Calculated properties

Crystal & Space group & Case & Theory & Remark & Result \\
\hline
zinc-blende CdTe & F-43m & As on Te's site, charge -1, atom: Cd with 1 As at 2.59 Å and 3 Te at 2.89 Å, 2.6 Å from the defect & PBEsol ΔSCF on r2SCAN geometries & such values missed their lab check, which had only other elements & Cd 3d core-level shift relative to the perfect crystal -0.53 eV \\
V-doped 2H-MoTe$_2$ (P63/mmc) with 2% of Mo sites substituted (2.6×10²⁰ cm⁻³) & - & bulk layered crystal, charge-neutral dopants in a periodic supercell, lattice of the undoped host from r2SCAN+rVV10, local symmetry -6m2 & r2SCAN+rVV10 & not checked against measurements & average bond length around V 2.684 angstrom; off-site displacement of the vanadium atom 0.00 angstrom; mean undoped-host bond length at the substitution site 2.722 angstrom \\
A-La$_2$O$_3$ & - & hafnium replacing lanthanum neighboring a lanthanum vacancy, 0 charge state, on the oxygen site with 4 lanthanum neighbors between 2.37 and 2.45 Å & r2SCAN meta-GGA & such values missed their lab check & initial-state chemical shift of the oxygen 1s binding energy for one atom 1.5 Å from the centre of the defect, referenced to the perfect lattice 2.71 eV; initial-state chemical shift of the oxygen 1s binding energy for one atom 2.1 Å from the centre of the defect, referenced to the perfect lattice 0.11 eV; initial-state chemical shift of the oxygen 1s binding energy for one atom 2.5 Å from the centre of the defect, referenced to the perfect lattice 0.27 eV; initial-state chemical shift of the oxygen 1s binding energy for one atom 3.0 Å from the centre of the defect, referenced to the perfect lattice 2.81 eV; initial-state O 1s core-level binding-energy shift relative to the perfect crystal (single atom 3.4 Å from the defect center, lower value of the 2 inequivalent sites at that distance) -0.23 eV; initial-state chemical shift of the oxygen 1s binding energy, referenced to the perfect lattice, for the atom with the higher value of 2 distinct kinds lying 3.4 Å from the centre of the defect 0.28 eV \\
ordered Hf$_{0.5}$Zr$_{0.5}$O$_2$ & No. 7 & scandium replacing hafnium neighboring tantalum replacing hafnium, polar orthorhombic phase, Hf and Zr in alternate (001) planes, charge 0, atom: O with 1 Ta at 2.00 Å, 2 Zr at 2.12 to 2.25 Å and 1 Sc at 2.42 Å, 2.0 Å from the defect & PBEsol ΔSCF on r2SCAN geometries & such values missed their lab check & ΔE$_B$(O 1s) relative to the same site in the perfect lattice 0.11 eV; O 1s BE shift referenced to the mean over O sites in the pristine host 0.34 eV \\
Sb-doped 2H-MoS$_2$ (P63/mmc) with 1% of S sites substituted (3.7×10²⁰ cm⁻³) & - & bulk layered material, ordered neutral dopants, lattice constants fixed at pristine r2SCAN+rVV10 values, SOC neglected & LAK on r2SCAN+rVV10 geometries & not checked against measurements & valence-band shift ΔE$_v$ relative to the undoped crystal, aligned at the host cores 0.047 eV; band-unfolding weight of the VBM state 97 %; antimony character of the valence band edge 1.8 %; conduction-band shift ΔE$_c$ relative to the undoped crystal, aligned at the host cores 0.004 eV; Bloch character retained by the conduction band edge 98 %; antimony character of the conduction band edge 0.3 % \\
bare Au(111) & - & ordered monolayer of the alkyne C6H10 (R-C≡CH → RCC* + ½ H2, R = butyl) & BEEF-vdW on rev-vdW-DF2 geometries & this kind of calculation missed its lab check; without the herringbone reconstruction & energetically most favorable coverage on a per-molecule basis (out of 3.92, 4.58 and 5.49) 3.92 molecules/nm² \\
amorphous In-Ga-Zn-O (In:Ga:Zn = 1:4:1) & - & Zn atom (with a share of the trapped electrons; neighbours O at 1.96, 1.99 and 2.04 Å; nearest metal Ga at 2.39 Å; 4.61 Å from the defect) at an O vacancy holding one H (charge -1; as H on metal; the missing O was bonded to 1 In, 1 Ga and 2 Zn; nearest metals Zn at 1.9 Å, Zn at 2.0 Å, Ga at 2.2 Å, In at 2.2 Å and Ga at 3.4 Å) & HSE06 on r2SCAN geometries & such values missed their lab check; a learned potential made the glass; metals trap two of the electrons, and in HSE06 such forms are almost never as stable as charge +1; includes a lasting rearrangement of the glass & ⁶⁷Zn quadrupole coupling constant (C_Q) 12.4 MHz; asymmetry η$_Q$ of the quadrupole coupling tensor 0.56 \\
amorphous In-Zn oxide (In:Zn = 5:1) & - & O atom (bonded to 3 In and 1 Zn; 2.98 Å from the defect) at an O vacancy with one H 2.8 Å away (charge -1; as H on metal; the missing O was bonded to 2 In and 1 Zn; the metals nearest to the vacant site are In at 1.8 Å, Zn at 1.9 Å, In at 2.5 Å, Zn at 2.7 Å and In at 3.6 Å) & LAK on r2SCAN geometries & such values missed their lab check; a learned potential made the glass; it may ionize in a larger cell; metals trap two of the electrons, and in HSE06 such forms are almost never as stable as charge +1 & ¹⁷O quadrupole coupling C_Q (eQV_zz/h) 3.46 MHz \\